Sc4PS2 in Cmcm / MACE-MPA-0 (machine-learned potential) / volume: 18.7 Å³ per atom
CuGePSe in R3m, neutral antisite selenium on the copper sublattice, cell size N<sub>atoms</sub> = 28 / GGA-PBEsol / density of states within about 0.4 eV of the Fermi level: 0.326 states/eV per atom
fcc nickel, (110)-oriented surface, 4.9 Å thick film / r²SCAN / density of states within about 0.2 eV of the Fermi level: 1.002 states/eV per atom / spin polarisation near the Fermi level: -66.71 % / largest spin moment on one atom: 0.879 μB
FrCsAu6Se4 in C2/m / GGA-PBEsol / transverse speed of sound in a polycrystal: 0.829 km/s / elastic Debye temperature: 88.75 K
Sc4RhInGa2 in R-3m, (11-20) surface, 4.7 Å film / HSE / calculated band gap: 0.00 eV
Bi<sub>2</sub>STeCl<sub>2</sub> in P3m1, iodine on the chlorine site (site 1 of 2), site fraction 1/8 / LDA (remark: doubtful: it includes the strain energy of another functional's geometry) / substitution energy: 0.55 eV
Cu2ZnCdGa2S6 in P1 / PET-OMat-S (machine-learned potential) / bulk modulus: 68 GPa
CuAl2-type iron digermanide, chromium on the iron site, site fraction 1/8 / HSE03 / density of states within about 0.4 eV of the Fermi level: 0.318 states/eV per atom / spin polarisation near the Fermi level: 5.87 % / largest spin moment on one atom: 3.191 μB
ZrNbSb in I4/mmm, (001)-oriented surface, 22.3 Å thick film / GGA-PBEsol / calculated band gap: 0.00 eV
YHOS in P21/m, Zr substituting for Y, 1 in 8 / GGA-PBEsol (remark: doubtful: the moment doesn't fit the electron count, so bands are partly filled on this k-mesh) / net spin moment of the cell: 0.501 μB / largest spin moment on one atom: 0.181 μB
Ba<sub>3</sub>In<sub>2</sub>Ge<sub>4</sub> in C2/m, (110)-oriented surface, 8.4 Å thick film / GGA-PBEsol / surface energy: 0.65 J/m²
CeH2P2O6, point defect Ta_Ce in a sheet, 1 in 4 / PET-OMat-S+D3(BJ) (machine-learned potential) / substitution energy: 1.23 eV
Sc<sub>2</sub>Co<sub>7</sub>NiAl<sub>2</sub> in Pm, distant dopant pair / GGA-PBEsol / density of states within about 0.4 eV of the Fermi level: 1.164 states/eV per atom / spin polarisation near the Fermi level: -37.58 % / net spin moment of the cell: 10.74 μB / largest spin moment on one atom: 0.951 μB / interaction energy of the pair (negative for attraction): -0.025 eV
CuBiSF<sub>2</sub> in Cmcm, (100)-oriented surface, 3.8 Å thick film / GGA-PBEsol / calculated band gap: 2.24 eV
carborundum in P3m1, tungsten on the silicon site (site 1 of 5), site fraction 1/20 / GGA-PBEsol (remark: doubtful) / substitution energy: 4.60 eV
K<sub>2</sub>Ag<sub>2</sub>TiS<sub>4</sub> in P1 / mBEEF / calculated band gap: 0.49 eV